Simulation summary

DFT-PBEsol gives SrTl2 [P63/mmc] a phonon-limited electrical resistivity at 300 K in the lowest-resistivity direction of 38.35 μΩ-cm, a resistivity anisotropy ρ_max/ρ_min of 1.30, an electron-phonon resistivity at 77 K in the Ziman approximation of 9.56 μΩ-cm, a phonon-limited temperature coefficient of resistivity α (300 K) of 0.339 % per K, an electron momentum relaxation time at 300 K (Drude model) of 13.9 fs and an unscreened plasma energy ħω_p calculated with the PBEsol functional of 2.91 eV.

DFT-PBEsol gives Ca2Pd3Ga [R-3m] a phonon-limited electrical resistivity at 300 K in the lowest-resistivity direction of 8.86 μΩ-cm, a resistivity anisotropy ρ_max/ρ_min of 2.24, an electron-phonon resistivity at 77 K in the Ziman approximation of 2.43 μΩ-cm, a phonon-limited temperature coefficient of resistivity α (300 K) of 0.35 % per K, an electron momentum relaxation time at 300 K (Drude model) of 17.2 fs and an unscreened plasma energy ħω_p calculated with the PBEsol functional of 4.50 eV.

DFT-PBEsol predicts that hexagonal SrInSn [P6_3mc, No. 186] has a phonon-limited electrical resistivity at 300 K in the lowest-resistivity direction of 44.09 μΩ-cm, a resistivity anisotropy ρ_max/ρ_min of 4.16, an electron-phonon resistivity at 77 K in the Ziman approximation of 21.63 μΩ-cm, a phonon-limited temperature coefficient of resistivity α (300 K) of 0.34 % per K, an electron momentum relaxation time at 300 K (Drude model) of 4.8 fs and an unscreened plasma energy ħω_p calculated with the PBEsol functional of 3.38 eV.

DFT-PBEsol predicts that orthorhombic ThB2C [Pmma, No. 51] has a phonon-limited electrical resistivity at 300 K in the lowest-resistivity direction of 12.79 μΩ-cm, a resistivity anisotropy ρ_max/ρ_min of 1.46, an electron-phonon resistivity at 77 K in the Ziman approximation of 1.14 μΩ-cm, a phonon-limited temperature coefficient of resistivity α (300 K) of 0.50 % per K, an electron momentum relaxation time at 300 K (Drude model) of 22.2 fs and an unscreened plasma energy ħω_p calculated with the PBEsol functional of 3.74 eV.